Computed values

r2SCAN+U+rVV10 gives TlSnVI6 in P312 a first-neighbor distance r(V–I) of 2.84 Å, a first-neighbor distance r(Sn–I) of 3.02 Å and a first-neighbor distance r(Tl–I) of 3.40 Å.
r2SCAN+rVV10 predicts that K3NdHo2Te6 in C2/m, no. 12 has a first-neighbor distance r(Ho–Te) of 3.08 Å, a first-neighbor distance r(Nd–Te) of 3.17 Å and a first-neighbor distance r(K–Te) of 3.43 Å.
r2SCAN+rVV10 predicts that LiTl2CuSe4 in I-4, no. 82 has a first-neighbor distance r(Cu–Se) of 2.39 Å, a first-neighbor distance r(Li–Se) of 2.51 Å and a first-neighbor distance r(Tl–Se) of 2.69 Å.
r2SCAN predicts that BaZnPuO5 in C2/c has a first-neighbor distance r(Zn–O) of 1.95 Å, a first-neighbor distance r(Pu–O) of 2.01 Å and a first-neighbor distance r(Ba–O) of 2.61 Å.
r2SCAN predicts that FePd3As2 in C2/m, no. 12 has a first-neighbor distance r(Fe–As) of 2.36 Å and a first-neighbor distance r(Pd–As) of 2.44 Å.
r2SCAN+rVV10 predicts that Cs3LaSb2Te6 in C2/m, no. 12 has a first-neighbor distance r(Sb–Te) of 3.10 Å, a first-neighbor distance r(La–Te) of 3.23 Å and a first-neighbor distance r(Cs–Te) of 3.74 Å.
r2SCAN predicts that CaSe2 in I4/mcm, no. 140 has a smallest selenium–selenium separation d_min of 2.40 Å and a first-neighbor distance r(Ca–Se) of 3.08 Å.
r2SCAN+rVV10 predicts that CsYSe2 in P63/mmc has a first-neighbor distance r(Y–Se) of 2.89 Å and a first-neighbor distance r(Cs–Se) of 3.56 Å.
r2SCAN+rVV10 gives Cs3HBr2 in P-3m1, no. 164 a first-neighbor distance r(Cs–H) of 3.26 Å and a first-neighbor distance r(Cs–Br) of 3.58 Å.
r2SCAN predicts that Cs2RbIrO6 in Fm-3m, no. 225 has a first-neighbor distance r(Ir–O) of 1.84 Å, a first-neighbor distance r(Rb–O) of 2.75 Å and a first-neighbor distance r(Cs–O) of 3.28 Å.
r2SCAN predicts that NiInSn in F-43m, no. 216 has a first-neighbor distance r(Ni–In) of 2.67 Å and a first-neighbor distance r(Ni–Sn) of 2.67 Å.
r2SCAN+rVV10 predicts that Mg5BiSb2 in Immm, no. 71 has a first-neighbor distance r(Mg–Sb) of 2.76 Å and a first-neighbor distance r(Mg–Bi) of 3.25 Å.
r2SCAN+U predicts that AgNiNpO6 in P-31c, no. 163 has a first-neighbor distance r(Ni–O) of 2.00 Å, a first-neighbor distance r(Np–O) of 2.01 Å and a first-neighbor distance r(Ag–O) of 2.22 Å.
r2SCAN predicts that Li2ScSbO in P4/mmm, no. 123 has a first-neighbor distance r(Li–O) of 2.10 Å, a first-neighbor distance r(Sc–O) of 2.12 Å and a first-neighbor distance r(Sc–Sb) of 2.96 Å.
r2SCAN predicts that TiV2Sb in Ama2, no. 40 has a first-neighbor distance r(Ti–V) of 2.51 Å, a smallest vanadium–vanadium separation d_min of 2.51 Å and a first-neighbor distance r(V–Sb) of 2.78 Å.
r2SCAN gives Y2Pt3AlGe4 in P-4m2 a first-neighbor distance r(Pt–Ge) of 2.43 Å, a first-neighbor distance r(Al–Ge) of 2.58 Å and a first-neighbor distance r(Y–Ge) of 3.07 Å.
r2SCAN+rVV10 predicts that Ce4O4I3Br in P4mm, no. 99 has a first-neighbor distance r(Ce–O) of 2.36 Å, a first-neighbor distance r(Ce–Br) of 3.27 Å and a first-neighbor distance r(Ce–I) of 3.44 Å.
r2SCAN predicts that SrNiPd2Ga4 in R-3m, no. 166 has a first-neighbor distance r(Ni–Ga) of 2.52 Å, a first-neighbor distance r(Pd–Ga) of 2.55 Å and a first-neighbor distance r(Sr–Ga) of 3.23 Å.
r2SCAN+rVV10 gives C26H26F2O2Ti in C2, no. 5 a first-neighbor distance r(H–C) of 1.08 Å, a first-neighbor distance r(C–O) of 1.36 Å, a smallest carbon–carbon separation d_min of 1.39 Å and a first-neighbor distance r(Ti–F) of 1.86 Å.
r2SCAN+rVV10 predicts that C12H10MnN2O6 in C2/c, no. 15 has a first-neighbor distance r(H–O) of 0.98 Å, a first-neighbor distance r(H–C) of 1.08 Å, a first-neighbor distance r(C–O) of 1.26 Å, a first-neighbor distance r(N–C) of 1.33 Å, a smallest carbon–carbon separation d_min of 1.38 Å and a first-neighbor distance r(Mn–O) of 2.13 Å.
r2SCAN predicts that ScNiAl in Pnma has a first-neighbor distance r(Ni–Al) of 2.43 Å and a first-neighbor distance r(Sc–Ni) of 2.62 Å.
r2SCAN predicts that CoIrZnGe in F-43m, no. 216 has a first-neighbor distance r(Co–Ge) of 2.56 Å, a first-neighbor distance r(Co–Zn) of 2.56 Å and a first-neighbor distance r(Ir–Zn) of 2.56 Å.
r2SCAN+rVV10 predicts that La4ReBr5 in C2/m, no. 12 has a first-neighbor distance r(La–Re) of 2.63 Å and a first-neighbor distance r(La–Br) of 3.04 Å.
r2SCAN predicts that MgOsO4 in Cmmm, no. 65 has a first-neighbor distance r(Os–O) of 1.79 Å and a first-neighbor distance r(Mg–O) of 2.02 Å.
r2SCAN+rVV10 gives C26H22Bi2Br6S4 in P-1, no. 2 a first-neighbor distance r(C–H) of 1.08 Å, a smallest carbon–carbon separation d_min of 1.21 Å, a first-neighbor distance r(C–S) of 1.76 Å and a first-neighbor distance r(Bi–Br) of 2.70 Å.
r2SCAN+U gives Mn3O(SeO3)3 in C2/m, no. 12 a first-neighbor distance r(Se–O) of 1.68 Å and a first-neighbor distance r(Mn–O) of 1.86 Å.
r2SCAN predicts that β-MnB has a smallest boron–boron separation d_min of 1.80 Å and a first-neighbor distance r(Mn–B) of 2.16 Å.
r2SCAN predicts that Li2Cr2O7·2H2O in Cc, no. 9 has a first-neighbor distance r(O–H) of 0.97 Å, a first-neighbor distance r(Cr–O) of 1.59 Å and a first-neighbor distance r(Li–O) of 1.85 Å.
r2SCAN+rVV10 gives Au2GeBr6 in C2/c, no. 15 a first-neighbor distance r(Ge–Br) of 2.28 Å and a first-neighbor distance r(Au–Br) of 2.46 Å.
r2SCAN+rVV10 predicts that RbErZnS3 in Cmcm, no. 63 has a first-neighbor distance r(Zn–S) of 2.29 Å, a first-neighbor distance r(Er–S) of 2.71 Å and a first-neighbor distance r(Rb–S) of 3.33 Å.
r2SCAN gives Fr2PbF8 in C2/m, no. 12 a smallest fluorine–fluorine separation d_min of 1.40 Å, a first-neighbor distance r(Pb–F) of 2.08 Å and a first-neighbor distance r(Fr–F) of 2.97 Å.
r2SCAN predicts that Ag4SnSb in P4mm, no. 99 has a first-neighbor distance r(Ag–Sn) of 2.80 Å, a first-neighbor distance r(Ag–Sb) of 2.82 Å and a smallest silver–silver separation d_min of 2.90 Å.